Calculated properties

Within LAK on r2SCAN geometries, an In atom (bonded to 6 O; to 5 O without the defect; 2.57 Å from the defect) at interstitial H (charge +1; as a hydroxyl; nearest metals In at 2.6 Å, In at 2.6 Å, Ga at 2.8 Å, Zn at 3.4 Å and In at 3.5 Å) in a-InGaZnO4 at a low density of 4.75 g/cm³ (remark: such values missed their lab check, which had only other elements; a learned potential made the glass) is found to have a ¹¹⁵In quadrupolar coupling constant C_Q of 146 MHz.